formula & space group & system & functional & result \\
\hline
ferroelectric orthorhombic ZrO2 & - & neutral O vacancy (VO), μ_O at the O-rich limit & DFT-r2SCAN & formation enthalpy 6.3 eV \\
Ca2YBiO6 & P21/c & - & DFT-r2SCAN & shear modulus G 70 GPa; elastic modulus (E) 179 GPa \\
Hf6Al7 & R-3m & - & DFT-r2SCAN & V/N 18 Å^3/atom \\
CoAl4 & Cmmm & (0 1 0) surface, ISPIN = 1 & DFT-r2SCAN & surface energy γ 1.3 J m⁻² \\